First-principles data

We ran DFT-PBEsol on HfZr2SiO8 (space group C2/m) and found that its mh* (harmonic average over directions) is 2.399 m0.
We ran DFT-r2SCAN on LaAlO3 (space group P3m1) and found that its mh* (harmonic average over directions) is 8.196 m0.
We ran DFT-r2SCAN on Mg2Cd2SSeTe2 (space group #25) (remark: doubtful) and found that its mh* (harmonic average over directions) is 0.372 m0.
We ran DFT-PBEsol on Cu2Al2S3Se (space group #5) and found that its mh* (harmonic average over directions) is 0.536 m0.
When ordered In0.75Ga0.25Se (space group #156) (under uniaxial strain of +0.5% in the [0001] direction) is calculated with DFT (LDA) (remark: doubtful: the gap is so narrow that the bands may be inverted), the mh* (harmonic average over directions) is 0.103 m0.
When ordered Sc0.5In0.5N (space group #227) is calculated with PW91, the mh* (harmonic average over directions) is 0.644 m0.
When PbSiO3 (lead metasilicate) (space group #221) is calculated with WC, the mh* (harmonic average over directions) is 0.485 m0.
We ran r²SCAN+rVV10 on Ga3AlP3As (space group #8) (under uniaxial strain of +1.5% in the [010] direction) and found that its mh* (harmonic average over directions) is 0.227 m0.
When SrBi2TiO6 (space group #155) is calculated with DFT (LDA), the mh* (harmonic average over directions) is 0.562 m0.
When Be2YN2Cl (space group #187) is calculated with PW91 (remark: doubtful), the mh* (harmonic average over directions) is 1.218 m0.
When BaSrZr2O6 (space group #25) ((001) biaxial strain, ε = -0.75%) is calculated with DFT-PBEsol (remark: doubtful), the mh* (harmonic average over directions) is 1.276 m0.
We ran DFT-PBE on BaCaTiZrO6 (space group #216) (at the lattice parameters of SrCaTiZrO6) (remark: doubtful) and found that its mh* (harmonic average over directions) is 1.234 m0.
When WMoS2Se2 (space group #156) is calculated with optB88-vdW, the mh* (harmonic average over directions) is 0.764 m0.
When La2ScGaO6 (space group #123) is calculated with DFT-PBE (remark: doubtful), the mh* (harmonic average over directions) is 0.808 m0.
When Mg3Zn5S4Se4 (space group #6) (under uniaxial strain of -0.75% in the [010] direction) is calculated with PBE+D3, the mh* (harmonic average over directions) is 0.398 m0.
When HfSiO4 (space group P21/m) is calculated with DFT-r2SCAN, the mh* (harmonic average over directions) is 2.350 m0.